First-principles data

Na3AuSe2 (R-3c) by r²SCAN -> V/N 26 Å³/atom